crystal; space group; theory; remark; result
monoclinic La₂LiS₃; C2/m; r2SCAN; -; "mean surface energy of the equilibrium shape 0.50 J/m²; flatness of the equilibrium shape 1.064; elongation of the equilibrium shape 1; sphericity of the equilibrium shape 0.82; formation energy of a 5 nm particle -2.068 eV per atom"
monoclinic zinc molybdate; C2/m; r2SCAN+U; -; "mean surface energy of the equilibrium shape 0.30 J/m²; share of the equilibrium shape on its main form of face 75 %; flatness of the equilibrium shape 1.05; elongation of the equilibrium shape 1.77; sphericity of the equilibrium shape 0.806; formation energy of a 5 nm particle -1.840 eV per atom"
UTc2Ni; I4/mmm; r2SCAN; with most of the surface rearranged; "mean surface energy of the equilibrium shape 1.339 J/m²; flatness of the equilibrium shape 1; elongation of the equilibrium shape 1.18; formation energy of a 5 nm particle 0.237 eV per atom"
orthorhombic Mo₃N₂; Immm; r2SCAN+rVV10; -; "mean surface energy of the equilibrium shape 2.34 J/m²; share of the equilibrium shape on its main form of face 29 %; flatness of the equilibrium shape 1.08; elongation of the equilibrium shape 1.17; sphericity of the equilibrium shape 0.91; formation energy of a 5 nm particle -0.217 eV per atom"